Within r2SCAN, non-crystalline SiCN (atomic ratio Si:C:N = 46:23:31, 2.801 g/cm3) (remark: a learned potential made the glass) is found to have a zero-frequency dielectric constant of 10.679.
Within r2SCAN, non-crystalline Si-B-Ca-Y-O-N (cation ratio Si:B:Ca:Y = 53:22:18:7, N/(N+O) = 0.3) (remark: a learned potential made the glass) is found to have a zero-frequency dielectric constant of 8.884.
Within r2SCAN, amorphous Al65Si35 oxynitride with 7% N (remark: a learned potential made the glass) is found to have a zero-frequency dielectric constant of 7.100.
Within r2SCAN, non-crystalline AlTaZrScOx (Al:Ta:Zr:Sc = 69:13:10:8) (remark: a learned potential made the glass) is found to have a zero-frequency dielectric constant of 13.025.
non-crystalline Ge–As–Se (34 at.% Ge, 21 at.% As and 45 at.% Se) was studied in r2SCAN (remark: a learned potential made the glass), where its zero-frequency dielectric constant equals 13.098.
Within r2SCAN, non-crystalline TiWNbLaOx (Ti:W:Nb:La = 29:27:24:20) (remark: a learned potential made the glass) is found to have a zero-frequency dielectric constant of 18.712.
Within r2SCAN, non-crystalline HfAlLaOx (Hf:Al:La = 62:24:14) (remark: a learned potential made the glass) is found to have a zero-frequency dielectric constant of 19.042.
non-crystalline InSnAlOx (In:Sn:Al = 59:31:10) was studied in r2SCAN (remark: a learned potential made the glass), where its zero-frequency dielectric constant equals 15.304.
Within r2SCAN, amorphous Ta59Al28Bi13 oxide (remark: a learned potential made the glass) is found to have a zero-frequency dielectric constant of 15.464.
non-crystalline Si-Al-O-N (cation ratio Si:Al = 91:9, N/(N+O) = 0.47) was studied in r2SCAN (remark: a learned potential made the glass), where its zero-frequency dielectric constant equals 6.456.
non-crystalline AlSiOx (Al:Si = 71:29) was studied in r2SCAN (remark: a learned potential made the glass), where its zero-frequency dielectric constant equals 7.506.
Within r2SCAN, amorphous Hf69Nb25Bi6 oxide (remark: a learned potential made the glass) is found to have a zero-frequency dielectric constant of 18.911.
non-crystalline ZrYTaOx (Zr:Y:Ta = 56:31:13) was studied in r2SCAN (remark: a learned potential made the glass), where its zero-frequency dielectric constant equals 22.234.
Within r2SCAN, non-crystalline AlTiSiZnOx (Al:Ti:Si:Zn = 64:19:11:6) (remark: a learned potential made the glass) is found to have a zero-frequency dielectric constant of 10.498.
Within r2SCAN, non-crystalline Si-B-La-O-N (cation ratio Si:B:La = 62:31:7, N/(N+O) = 0.38) (remark: a learned potential made the glass) is found to have a zero-frequency dielectric constant of 6.600.
Within r2SCAN, non-crystalline AlTeOx (Al:Te = 75:25) (remark: a learned potential made the glass) is found to have a zero-frequency dielectric constant of 10.648.
non-crystalline TiTaPbSiOx (Ti:Ta:Pb:Si = 57:23:12:8) was studied in r2SCAN (remark: a learned potential made the glass), where its zero-frequency dielectric constant equals 24.081.
Within r2SCAN, non-crystalline GeSnInZnOx (Ge:Sn:In:Zn = 29:27:23:21) (remark: a learned potential made the glass) is found to have a zero-frequency dielectric constant of 13.262.
non-crystalline zirconium titanium oxide (Zr0.88Ti0.12O2) was studied in r2SCAN (remark: a learned potential made the glass), where its zero-frequency dielectric constant equals 24.279.
non-crystalline HfLaYOx (Hf:La:Y = 58:35:7) was studied in r2SCAN (remark: a learned potential made the glass), where its zero-frequency dielectric constant equals 21.464.
non-crystalline TaAlSiOx (Ta:Al:Si = 50:26:24) was studied in r2SCAN (remark: a learned potential made the glass), where its zero-frequency dielectric constant equals 10.495.
non-crystalline As–Se (41 at.% As and 59 at.% Se) was studied in r2SCAN (remark: a learned potential made the glass), where its zero-frequency dielectric constant equals 11.867.
Within r2SCAN, non-crystalline Hf-Zr-Al-Ba-O-N (cation ratio Hf:Zr:Al:Ba = 53:26:13:8, N/(N+O) = 0.28) (remark: a learned potential made the glass) is found to have a zero-frequency dielectric constant of 19.949.
non-crystalline TaWNbOx (Ta:W:Nb = 44:33:23) was studied in r2SCAN (remark: a learned potential made the glass), where its zero-frequency dielectric constant equals 16.892.